DFT results

Co adatom on a free-standing 1H-WSe2 monolayer with a nearest-neighbour Se divacancy in the top layer; RPBE on r²SCAN+rVV10 geometries (remark: not checked against measurements; assumes that the spin changes freely); top-to-bottom penetration barrier (Eb) from the as-landed adsorbed state 2.86 eV; penetration barrier from below, relative to the landing site 0.98 eV
α-cristobalite SiO2(101) with 4.9 Q³ silanols/nm², adsorbed product of the step O-Hf(NEt2)3* + NH3 → O-Hf(NH2)(NEt2)2* + HNEt2 (earlier: Hf(NEt2)4 binds at O-H and loses NEt2 as HNEt2), surface concentration Γ = 0.61 nm⁻²; r²SCAN on r²SCAN+rVV10 geometries (remark: the product may have lower forms); E_vac(with adsorbate) − E_vac(without adsorbate) -0.48 eV
amorphous Ga2O3, Ga atom (bonded to 5 O; 3.92 Å from the defect) at an O vacancy (charge +2; the missing O was bonded to 3 Ga; nearest metals Ga at 2.1 Å, Ga at 2.4 Å, Ga at 3.0 Å, Ga at 3.2 Å and Ga at 3.5 Å); LAK on r²SCAN geometries (remark: such values missed their lab check; a learned potential made the glass; the structure isn't a minimum in HSE06; includes a lasting rearrangement of the glass); ⁷¹Ga quadrupole coupling constant (C_Q) 10.0 MHz
CH3C* → CH3* + C* on the Si-terminated C49-TiSi2(021) surface (a < c < b); r²SCAN+rVV10//rev-vdW-DF2 (remark: the same calculation in rev-vdW-DF2 missed its lab check); intrinsic activation energy of the surface step, from the adsorbed reactant 1.51 eV